Compound & Symmetry & Method & Result \\
\hline
Mg₂CrV₃O₈ & R3̄, rhombohedral & r2SCAN+U & mean spins with what they induce (Cr) 3 μB; mean spins with what they induce (V) 2 μB \\
Ba₃VO₅ & I4/mcm, tetragonal & r2SCAN+U & mean spins with what they induce (V) 1 μB \\
double perovskite Ba₂TmRuO₆ & - & DFT-r2SCAN & mean spins with what they induce (Ru) 2.89 μB \\
GdNi(SO₄)(OH)₃ & Pnma, orthorhombic & r2SCAN+U & mean spins with what they induce (Gd) 7 μB; mean spins with what they induce (Ni) 2 μB \\
YCo₂NiB & P4/mmm, tetragonal & DFT-r2SCAN & mean spins with what they induce (Co) 0.94 μB \\
TiAu₄In & Pmmm, orthorhombic & DFT-r2SCAN & mean spins with what they induce (Ti) 0.84 μB \\
EuReH9 & P63/mmc & r2SCAN+U & mean spins with what they induce (Eu) 7 μB \\
Mg₂FeAsO₆ & R3, rhombohedral & r2SCAN+U & mean spins with what they induce (Fe) 5 μB \\
Li₂MnOF₃ & P4₁, tetragonal & r2SCAN+U & mean spins with what they induce (Mn) 4 μB \\
Ca₂CrN₂ & C2/m, monoclinic & DFT-r2SCAN & mean spins with what they induce (Cr) 0.83 μB \\
AcRhRuO₆ & P312, trigonal & DFT-r2SCAN & mean spins with what they induce (Rh) 0.51 μB; mean spins with what they induce (Ru) 2.49 μB \\
MgCoSnO₄ & Imma, orthorhombic & r2SCAN+U & mean spins with what they induce (Co) 3 μB \\